At the HSE06 level, orthorhombic Ba<sub>2</sub>CaMnN<sub>4</sub> (space group #61) shows a theoretical E<sub>g</sub> of 1.20 eV.
At the r2SCAN level, tetragonal MoPd<sub>3</sub> (space group #139) shows an unscreened Drude plasma frequency ħω_p of 5.02 eV, a minimum Drude plasma frequency over polarization directions of 3.09 eV, a lowest plasmon energy of 8.96 eV, a solar absorptance of an opaque sample of 34 %, a visible transmittance T<sub>vis</sub> at a film thickness of 10 nm of 8 % and a spectral width of the hyperbolic regime of 0.00 eV.
According to r2SCAN, tetragonal Ti<sub>2</sub>Fe<sub>2</sub>Ir<sub>2</sub>InGa (space group #115) has a largest on-site spin moment (sphere-integrated) of 2.62 Bohr magnetons, a mean spin-splitting energy over the uppermost 1 eV of the occupied bands of 0.120 eV, an avg. spin splitting (CBM to CBM + 1 eV) of 0.14 eV, a maximum current spin polarization of 35 % and a min E(other magnetic orders) − min E(altermagnetic orders) of 52 meV per magnetic atom.
According to r2SCAN, 2H-gallium monophosphide has an elastic shear modulus of 57.2 GPa, a Young's modulus of 141 GPa, a Poisson's ratio of 0.23, a ρ of 4.13 g/cm³, a bulk modulus of 87.4 GPa and a universal anisotropy index A^U of 0.21. Measurements on GaP (F-43m) find a shear modulus of 56.5 GPa, a Young's modulus of 140 GPa, a density of 4.13 g/cm³ (theoretical density) and a bulk modulus of 89.8 GPa (adiabatic, ultrasonic). Measurements on GaP (zincblende, F-43m) find a Poisson's ratio of 0.307.
According to r2SCAN+rVV10, rhombohedral Na<sub>3</sub>Tl<sub>3</sub>PbCl<sub>8</sub> (space group #166) has a n(Tl 6s) per atom summed over filled states of 1.9, a VBM-referenced center of mass of the occupied Tl 6s partial DOS of -3.10 eV, a n(Tl 6p) per atom summed over filled states of 0.8, a n(Pb 6s) per atom summed over filled states of 2.0, a VBM-referenced center of mass of the occupied Pb 6s partial DOS of -5.78 eV and a n(Pb 6p) per atom summed over filled states of 1.3.
At the r2SCAN+U shifted to the HSE06 gap level, orthorhombic CaMn<sub>2</sub>O<sub>4</sub> (space group #70) shows a threshold energy for direct absorption of 1 per micrometer of 3.98 eV, a theoretical absorption onset relative to the band gap of 0.40 eV, a threshold energy for direct absorption of 10 per micrometer of 4.83 eV, a direct-transition absorption coefficient α(589 nm) of 0.00 per μm and an ideal PCE at 0.5 μm absorber thickness (direct transitions only) of 0.1 %.
According to r2SCAN+rVV10, Sn5Sb4As (space group I4/mmm) has an atomic volume of 27.5 Å³ per atom.
According to r2SCAN, orthorhombic Y<sub>3</sub>RuGa (space group #69) has an Y-4d N(E<sub>F</sub>) per eV per Y atom of 0.53, a Ru-4d N(E<sub>F</sub>) per eV per Ru atom of 0.24, a Ga-4s N(E<sub>F</sub>) per eV per Ga atom of 0.021 and a Ga-4p N(E<sub>F</sub>) per eV per Ga atom of 0.26.
According to r2SCAN, hexagonal Sc<sub>3</sub>(SeO<sub>3</sub>)<sub>4</sub>F (space group #173) has a formation enthalpy of -2.10 eV atom⁻¹.
According to r2SCAN, FePd6Sb (space group P4/mmm) has a n(Sb 5p) per atom summed over filled states of 3.1 and a barycentre of the filled part of the Sb 5p band referenced to the Fermi energy of -4.86 eV.
At the r2SCAN level, rhombohedral YNi<sub>2</sub>Cu (space group #166) shows an imaginary dielectric function ε<sub>2</sub> (interband only) at 3 eV of 10 and an imaginary dielectric function ε<sub>2</sub> (interband only) at 5 eV of 4.7.
According to r2SCAN, triclinic CuAm<sub>2</sub>(SO<sub>4</sub>)<sub>2</sub>(TeO<sub>3</sub>)<sub>2</sub> (space group #2) has a net magnetization of 0.52 μ_B/atom.
According to r2SCAN shifted to the HSE06 gap+SOC, orthorhombic Cs<sub>2</sub>CdI<sub>3</sub>Cl (space group #71) has a real part of the refractive index for E ∥ a at 589 nm of 1.89, a n (E ∥ b, λ = 589 nm) of 2.00 and a refractive index n in the crystallographic c direction at λ = 589 nm of 2.01.
According to r2SCAN+rVV10 shifted to the HSE06 gap, Rb2NbBr6 (space group I4/mmm) has a n(0) of 1.97, an electronic contribution to the dielectric constant of 3.90, a RI at 589 nm of 2.07, an optical anisotropy Δn in the long-wavelength limit of 0.093, an optical anisotropy Δn (589 nm) of 0.126 and a threshold energy for direct absorption of 1 per micrometer of 1.71 eV.
According to r2SCAN, monoclinic Ca<sub>2</sub>ZnIn<sub>2</sub> (space group #12) has a n(Zn 3d) per atom summed over filled states of 10, a barycentre of the filled part of the Zn 3d band referenced to the Fermi energy of -7.32 eV, a n(In 5s) per atom summed over filled states of 1.5, a barycentre of the filled part of the In 5s band referenced to the Fermi energy of -5.40 eV, a n(In 5p) per atom summed over filled states of 3.1 and a barycentre of the filled part of the In 5p band referenced to the Fermi energy of -1.71 eV.
According to r2SCAN, Cr5Rh6Si (space group Immm) has a zz component of the Si electric-field-gradient tensor in its principal axis system of 0.96 ×10²¹ V/m² and an asymmetry parameter of the electric field gradient at Si of 0.02.
At the HSE06 level, orthorhombic NiRu (space group #59) shows a theoretical E<sub>g</sub> of 0.00 eV.
According to r2SCAN, monoclinic SrYb<sub>2</sub>(PO<sub>4</sub>)<sub>2</sub>·2H<sub>2</sub>O (space group #12) has a L* of 32, a CIELAB a* (+ red, − green) of 5, a color parameter b* of 1 and a chroma (C*<sub>ab</sub>) of 5.
At the r2SCAN+rVV10 level, K2La6OsI12 (space group P21/c) shows an atomic volume of 42.8 Å³ per atom.
At the r2SCAN+rVV10 level, monoclinic Ag<sub>3</sub>SbSe<sub>2</sub>S<sub>2</sub> (space group #5) shows an electron DOS effective mass of 0.19 m_0, an effective density of states for electrons at T = 300 K of 2.1e+18 per cm³, a spacing of the two lowest CBs of 1.29 eV, a hole effective mass of 0.47 m_0, a hole density-of-states effective mass of 0.67 m_0 and an effective density of states for holes at T = 300 K of 1.4e+19 per cm³.
At the r2SCAN+U shifted to the HSE06 gap level, monoclinic CaCoF<sub>5</sub> (space group #8) shows a principal refractive index at 589 nm (axis inclined 40° to c) of 1.54, a n (E ∥ b, λ = 589 nm) of 1.54 and a refractive index for 589 nm light polarised at an angle of 42° to the a-axis of 1.62.
At the r2SCAN+U level, orthorhombic strontium cobaltate (space group #20) shows a formation enthalpy of -1.91 eV atom⁻¹.
According to r2SCAN, Mg8PtSi2 (space group C2/m) has a Bader volume averaged over Mg sites of 7.6 Å³, a Bader volume averaged over Pt sites of 57.5 Å³ and a Bader volume averaged over Si sites of 46.9 Å³.
At the r2SCAN level, hexagonal LaMgGa<sub>4</sub> (space group #191) shows a L* of 84, a CIELAB a* (+ red, − green) of 3, a color parameter b* of 4 and a chroma (C*<sub>ab</sub>) of 5.